VSn3Se8 (P-3m1); r2SCAN+D3(BJ) (remark: doubtful: the cell and its end members may not have kept one structure); formation energy referenced to the P-3m1 phases of SnSe2 and VSe2: 58.00 meV/atom
SnVSe4 (P2/m, #10); rev-vdW-DF2 (remark: doubtful: the cell and its end members may not have kept one structure); formation energy referenced to the P-3m1 phases of SnSe2 and VSe2: 70.43 meV/atom